monoclinic hafnium oxide, tungsten on the hafnium site, net spin 0 μB at charge +2 and 1 μB at charge +1 by HISS (remark: the host also self-traps holes; such barriers missed their lab check, and real ones can be far lower) -> classical thermal barrier for hole capture from the 1D configuration-coordinate model, starting charge state +1 1.34 eV, activation barrier for capture of a hole at charge +1, Marcus model 1.13 eV